DFT results

short-circuited Ru(0001)/Hf$_{0.5}$Zr$_{0.5}$O$_2$(111)/Ru(0001) capacitor with a polar Pca2_1 film, 6 cation planes thick, ordered alloy, hcp Ru strained to fit the film, single domain, polarization counted from cubic fluorite, with Ga in place of all the outermost cations and 1/2 O removed for each outermost cation at its top interface, polarized away from the top interface / LDA on r2SCAN+rVV10 geometries (remark: not checked against measurements) / shift of the top interface's electron barrier from the stoichiometric interface's: 0.38 eV
ferroelectric orthorhombic (Pca2_1) Hf$_{0.5}$Zr$_{0.5}$O$_2$(111) sandwiched between short-circuited Rh(111) electrodes, 6 cation planes thick, ordered alloy, fcc Rh strained to fit the film, abrupt single-domain model, polarization counted from cubic fluorite, with 1/2 N added for each outermost cation at its top interface, polarized away from the top interface / TASK on r2SCAN+rVV10 geometries (remark: not checked against measurements) / shift of the top interface's electron barrier from the stoichiometric interface's: 0.66 eV
a shorted capacitor of polar (Pca21) HfO2 (111) between Ru(0001) electrodes, 6 cation planes thick, hcp Ru strained to fit the film, abrupt single-domain model, polarization counted from cubic fluorite, with 1/2 F added for each outermost cation at its top interface, polarized away from the top interface / LDA on r2SCAN+rVV10 geometries (remark: not checked against measurements) / shift of the top interface's electron barrier from the stoichiometric interface's: 0.44 eV
short-circuited TiN(111)/Hf$_{0.5}$Zr$_{0.5}$O$_2$(001)/TiN(111) capacitor with a polar Pca2_1 film and N-terminated electrodes, ordered-alloy film of 8 cation layers, rocksalt TiN strained to the film lattice, monodomain with sharp interfaces, P relative to cubic fluorite, 1/2 H added per outermost cation at the top interface, P directed toward the top electrode / LDA on r2SCAN+rVV10 geometries (remark: not checked against measurements; an electrode reconstructed; an electrode reconstructed in the reference capacitor) / shift of the top interface's electron barrier from the stoichiometric interface's: -0.28 eV
short-circuited IrO$_2$(100)/Hf$_{0.5}$Zr$_{0.5}$O$_2$(001)/IrO$_2$(100) capacitor with a polar Pca2_1 film and O-terminated electrodes, 8 cation planes thick, ordered alloy, rutile IrO2 strained to fit the film, abrupt single-domain model, polarization counted from cubic fluorite, with 1 O added for each outermost cation at its top interface, polarized toward the top interface / r2SCAN+rVV10 (remark: not checked against measurements; carriers spilled into the film in r2SCAN+rVV10, so barriers and fields reflect a pinned band edge, not the interface; the reference film became distorted at an interface) / shift of the top interface's electron barrier from the stoichiometric interface's: 3.29 eV
polar Pca2_1 Hf$_{0.5}$Zr$_{0.5}$O$_2$(001) slab between two RuAl(110) electrodes held at the same potential, 8 cation planes thick, ordered alloy, CsCl-type RuAl strained to fit the film, abrupt single-domain model, polarization counted from cubic fluorite, with 1 O removed for each outermost cation at its top interface, polarized toward the top interface / r2SCAN+rVV10 (remark: not checked against measurements) / shift of the top interface's electron barrier from the stoichiometric interface's: -1.33 eV
short-circuited W(110)/HfO$_2$(001)/W(110) capacitor with a polar Pca2_1 film, 8 cation planes thick, bcc W strained to fit the film, abrupt single-domain model, polarization counted from cubic fluorite, with 1/2 O added for each outermost cation at its top interface, polarized toward the top interface / PBEsol on r2SCAN+rVV10 geometries (remark: not checked against measurements) / shift of the top interface's electron barrier from the stoichiometric interface's: -0.20 eV
parallel-plate capacitor of wurtzite-type Al$_{0.67}$Sc$_{0.33}$N(0001) with both Mo(110) plates grounded, 8 cation planes thick, ordered alloy with zigzag chains of the rarer cation, bcc Mo strained to fit the film, single domain, with 1/3 O added for each outermost cation at its top interface, polarized toward the top interface / LDA on r2SCAN+rVV10 geometries (remark: not checked against measurements; an interface reacted) / shift of the top interface's electron barrier from the stoichiometric interface's: -0.18 eV
a shorted capacitor of polar (Pca21) ZrO2 (001) between W(110) electrodes, 8 cation planes thick, bcc W strained to fit the film, abrupt single-domain model, polarization counted from cubic fluorite, with 1/2 H added for each outermost cation at its top interface, polarized away from the top interface / LDA on r2SCAN+rVV10 geometries (remark: not checked against measurements) / shift of the top interface's electron barrier from the stoichiometric interface's: -0.02 eV